Computed values

At the RPA@r2SCAN level, cubic PtRh₃Al₄ in Im3̄m, no. 229 (remark: doubtful: the cell and its end members may not have kept one structure) shows a ΔE_mix vs. Pm3̄m RhAl and Pm3̄m PtAl of 28.49 meV atom⁻¹. According to DFT-PBEsol, tetragonal RhPtAl₂ in P4/mmm, no. 123 (remark: doubtful: the cell and its end members may not have kept one structure) has a ΔE_mix vs. Pm3̄m RhAl and Pm3̄m PtAl of -8.414 meV atom⁻¹. According to DFT-r2SCAN, cubic Pt₃RhAl₄ in Im3̄m, no. 229 (remark: doubtful: the cell and its end members may not have kept one structure) has a ΔE_mix vs. Pm3̄m RhAl and Pm3̄m PtAl of 17.13 meV atom⁻¹.